First-principles data

crystal & space group & method & result \\
\hline
AgBiSe3 & Cmcm & r2SCAN+rVV10 & solar-weighted absorptance of an optically thick sample 54 %; luminous transmittance of a 10 nm thick film 31 %; energy width ΔE of the hyperbolic window 0.00 eV; mean ε2 over 800–2500 nm (interband only, no Drude term) 19 \\
europium iron arsenide & No. 139 & r²SCAN & solar-weighted absorptance of an optically thick sample 53 %; luminous transmittance of a 10 nm thick film 29 %; mean ε2 over 800–2500 nm (interband only, no Drude term) 18 \\
EuIn2P2 & P63/mmc & r2SCAN+rVV10 & solar-weighted absorptance of an optically thick sample 65 %; luminous transmittance of a 10 nm thick film 52 %; energy width ΔE of the hyperbolic window 0.00 eV; mean ε2 over 800–2500 nm (interband only, no Drude term) 5.9 \\
LaPdSb & No. 194 & r2SCAN+rVV10 & solar-weighted absorptance of an optically thick sample 52 %; luminous transmittance of a 10 nm thick film 31 %; energy width ΔE of the hyperbolic window 0.00 eV; mean ε2 over 800–2500 nm (interband only, no Drude term) 11 \\